{"formula": "Rb2PoCl6", "sg": "I4/m", "case": "(101) face, t_film = 11.9 Å", "xc": "BEEF-vdW", "electron affinity [eV]": 3.55}